CH2CHCHCH* → CH2CHCHC* + H* on Ru(10-11)
functional: optB88-vdW//rev-vdW-DF2
remark: the same calculation in rev-vdW-DF2 missed its lab check
activation barrier from the adsorbed reactant: 0.26 eV

the reaction Ta(HN(CH3)2)(NH2)* → Ta(NH2)* + HN(CH3)2* on N-terminated ε-TaN(10-11)
functional: optB88-vdW//rev-vdW-DF2
remark: the same calculation in rev-vdW-DF2 missed its lab check; the barrier may be too low, as DFT didn't follow the whole path
activation barrier from the adsorbed reactant: 1.10 eV

Rh(111): cyclo[CH2CH2CH2CH2CH2CH]* → cyclo[CH2CH2CH2CH2CHCH]* + H*
functional: optB88-vdW//rev-vdW-DF2
remark: the same calculation in rev-vdW-DF2 missed its lab check
activation barrier from the adsorbed reactant: 0.56 eV

elementary step *MoO → *Mo + *O on the Si-terminated tetragonal MoSi2(112) surface
functional: r2SCAN+rVV10//rev-vdW-DF2
remark: the same calculation in rev-vdW-DF2 missed its lab check; the saddle has no imaginary mode on a rigid slab; a much lower path may exist
activation barrier from the adsorbed reactant: 1.24 eV

reaction Mo(N(CH3)2)N* → MoN* + N(CH3)2* on Mo/N-terminated β-Mo2N(001)
functional: r2SCAN+rVV10//rev-vdW-DF2
remark: the same calculation in rev-vdW-DF2 missed its lab check
activation barrier from the adsorbed reactant: 1.27 eV

the reaction SiH3Cl* → SiH2Cl* + H* on Si-terminated PtSi(011) (axes b < a < c)
functional: r2SCAN+rVV10//rev-vdW-DF2
remark: the same calculation in rev-vdW-DF2 missed its lab check
activation barrier from the adsorbed reactant: 0.29 eV
energy of the transition state relative to the gas-phase reactant: -0.06 eV

the reaction CHCC* → CCC* + H* on Ni(111)
functional: rev-vdW-DF2
remark: this method missed its lab check
activation barrier from the adsorbed reactant: 1.16 eV

reaction Al(C2H5)2(Cp)* → Al(C2H5)(Cp)* + C2H5* on Al-terminated RuAl(100)
functional: optB88-vdW//rev-vdW-DF2
remark: the same calculation in rev-vdW-DF2 missed its lab check
activation barrier from the adsorbed reactant: 0.83 eV
energy of the transition state relative to the gas-phase reactant: -1.04 eV

CHCHCHCCCHO(ads) → CHCCCHO(ads) + C2H2(ads) on Mo(110)
functional: RPBE//rev-vdW-DF2
activation barrier from the adsorbed reactant: 0.51 eV

CH3C(CH)O(ads) → CH3CO(ads) + CH(ads) on Ir(111)
functional: optB88-vdW//rev-vdW-DF2
remark: the same calculation in rev-vdW-DF2 missed its lab check
activation barrier from the adsorbed reactant: 0.69 eV

surface decomposition of CH3NH* to CH3N* + H* on the Si termination of CoSi2(111)
functional: rev-vdW-DF2
remark: this method missed its lab check
activation barrier from the adsorbed reactant: 1.48 eV

dissociation step *Al(CH3)3 → *Al(CH3)2 + *CH3 on the (110) facet of NiAl terminated by both Al and Ni
functional: RPBE//rev-vdW-DF2
activation barrier from the adsorbed reactant: 0.19 eV
energy of the transition state relative to the gas-phase reactant: 0.24 eV